| Compound | Symmetry | Case | Method | Surface energy [J m-2] |
|---|---|---|---|---|
| Ca3Ag2Zn | #123 | (100) slab, terminated by half a layer of Ag2Zn, with 3 Ca beneath | DFT-r2SCAN | 0.8 |